Simulation summary

bare Mo(110) vs. the (0001) face of β-Si₃N₄ with 6.0 OH and 6.0 NH per nm², initial uptake of MoOF4 with no inhibitor, precursor at 10 Pa by transition-state theory on r2SCAN+rVV10 (no better than guessing on published processes) (remark: this method missed its lab check on sticking probabilities; first steps on ideal surfaces, not a film's selectivity; the slab has a lower form; this approach missed its lab check on selectivity; uptake on Mo(110) may be too high; uptake on hydroxylated Si3N4 is rough) -> log₁₀(r(Mo(110))/r(hydroxylated Si₃N₄)), T = 250 °C 4.8, log₁₀(r(Mo(110))/r(hydroxylated Si₃N₄)), T = 400 °C 4.5, log₁₀(r(Mo(110))/r(hydroxylated Si₃N₄)), T = 550 °C 4.3